At the PBEsol level, rhombohedral LaGaO3 in R-3c shows a highest zone-center phonon frequency of the computed cell of 699.5 cm⁻¹.
According to MACE-MPA-0+D3(BJ) (machine-learned potential), Rb2VF4 in I4/mmm (-0.5% biaxial strain in the (001) plane) has a highest zone-center phonon frequency of the computed cell of 482.9 cm⁻¹, an E_strained − E_unstrained of 0.320 meV atom⁻¹ and an average in-plane stress (σ_xx + σ_yy)/2 (tensile > 0) of -0.586 GPa.
According to LDA, ordered Sn0.5Ge0.5O2 in P2_1/c, #14 has a highest zone-center phonon frequency of the computed cell of 712.9 cm⁻¹ and a ΔH_mix relative to SnO2 (Pa-3) and GeO2 (Pa-3) of 0.212 meV atom⁻¹.
At the MACE-MPA-0 (machine-learned potential) level, LaTaNbIr2 in F222 shows a highest zone-center phonon frequency of the computed cell of 214.9 cm⁻¹ and a ΔH_mix relative to LaTa2Ir2 (I4/mmm) and LaNb2Ir2 (I4/mmm) of 0.883 meV atom⁻¹.
At the HSE06 level, Mo4SnPb3O16 in R3, #146 shows a highest zone-center phonon frequency of the computed cell of 966.5 cm⁻¹ and a ΔH_mix relative to MoSnO4 (P213) and MoPbO4 (P213) of -1.026 meV atom⁻¹.
According to r2SCAN, MnCo in Pmma, #51 (remark: doubtful) has a highest zone-center phonon frequency of the computed cell of 277.3 cm⁻¹.
At the PBEsol level, ordered Sn0.25Si0.125Ge0.625 in Cm, #8 shows a highest zone-center phonon frequency of the computed cell of 370.2 cm⁻¹ and a ΔH_mix relative to SnSi3 (Cm) and SnGe3 (Cm) of -1.375 meV atom⁻¹.
According to PBEsol, Sn2GeS3 in Cm, #8 has a highest zone-center phonon frequency of the computed cell of 242.9 cm⁻¹.
According to PBEsol, Sb2Ti4O11 in C2/m has a highest zone-center phonon frequency of the computed cell of 907.4 cm⁻¹.
At the r2SCAN level, BaBiO2I in Cmcm, #63 shows a highest zone-center phonon frequency of the computed cell of 528.3 cm⁻¹.
According to r2SCAN, Zn2SnGe2O8 in C2/m, #12 has a highest zone-center phonon frequency of the computed cell of 732.0 cm⁻¹.
At the r2SCAN level, ordered CsMgAuSe0.5S1.5 in Cm, #8 shows a highest zone-center phonon frequency of the computed cell of 369.9 cm⁻¹ and a ΔH_mix relative to CsMgAuS2 (Cmme) and CsMgAuSe2 (Cmme) of 1.610 meV atom⁻¹.